compound	symmetry	method	maximum long-time d-shell magnetic moment in the paramagnetic phase [μB]	highest instantaneous on-site magnetic moment of the d electrons [μB]	quasiparticle mass renormalization
CoHfGe	Pnma, no. 62	PBEsol+DMFT	0.214	1.421	1.290